Calculated properties

With PBE, we obtain for KCuNbN₂ in P-4m2 a N(E) within ~0.2 eV of E_F of 0.528 states/eV per atom.

With AM05, we obtain for SrPbP in P-6m2 a cell volume per atom of 28.6 Å^3/atom.

With HSE06@PBE, we obtain for Sn₂SSe₃ in P3m1 a calculated min. direct gap of 1.538 eV.

With LDA, we obtain for a nanosheet of ZrSnS₄ (uniaxial strain ε_yy = +1%, y in-plane and ⊥ shortest lattice vector) (remark: doubtful: the gap is so narrow that the bands may be crossed or inverted) a calculated min. direct gap of 0.773 eV.